DFT results

[PBEsol] hydroxylated α-cristobalite SiO2(101) (single silanols, 4.9 OH/nm²), band of the Si-O stretch of OH bonded to Hf and Si (mixed with the torsion of OH bonded to Si; 2 modes per cell) at the reacting site before the step Hf-O-H* + Hf(NMe2)4 → Hf-O-Hf(NMe2)3* + HNMe2 (earlier: HfCl4 binds at O-H and loses Cl as HCl, then H2O replaces the grafted group's Cl with OH, releasing HCl (three times)), A_cell = 1.6 nm² (remark: not checked against measurements): IR intensity per cell with the field normal to the surface = 43 km/mol
[PBEsol] silicon (001) (clean, 2x1 reconstruction), band of the antisymmetric Si-Cl stretch of Cl bonded to Si (2 modes per cell) at the reacting site after the step SiHCl3(g) → SiCl3* + H* (at the two atoms of one dimer (bare Si and bare Ge)), A_cell = 2.4 nm² (remark: not checked against measurements; the product may have lower forms; rough, from few k-points): sum of the two in-plane components of the infrared intensity per cell = 250 km/mol